PET-OMAD-S (machine-learned potential) predicts that Si5GeC2 (I-42m) has an enthalpy of mixing ΔH$_{mix}$ from the P$\bar{4}$m2 end members Ge$_3$C and Si$_3$C of -26.88 meV per atom.